| crystal | system | theory | remark | greatest depth of the H (below the host's highest atom, negative above it) [Å] | closest approach of the projectile to any F atom [Å] | closest approach of the projectile to any Si atom [Å] | greatest recoil energy of any of the slab's Si atoms [eV] | greatest recoil energy of any of the slab's F atoms [eV] |
|---|---|---|---|---|---|---|---|---|
| surface obtained by adding 13.5 F atoms per nm² to pristine Si(100) with tilted dimers in p(2×2) order | one impact of a neutral 25 eV H atom, perpendicular incidence, target point 0.1 Å from the highest Si, line 1.30 Å from F lying 0.8 Å above the top and 1.50 Å from F lying 0.6 Å above the top, substrate at 0 K | r2SCAN molecular dynamics | the pseudopotentials make the closest collision's repulsion too low; one trajectory, not a mean | -0.69 | 1.33 | 0.70 | 2.80 | 0.77 |